First-principles data

LAK on r2SCAN geometries predicts that a Zn atom (bonded to 4 O; 2.95 Å from the defect) at interstitial H (charge -1; as a hydroxyl; nearest metals Ga at 2.3 Å, Zn at 2.4 Å, Ga at 2.7 Å, Ga at 2.8 Å and Zn at 2.9 Å) in amorphous Ga-Zn oxide (Ga:Zn = 1:2) (remark: such values missed their lab check; a learned potential made the glass; metals trap two of the electrons, and in HSE06 such forms are almost never as stable as charge +1) has a ⁶⁷Zn C_Q of -18.7 MHz.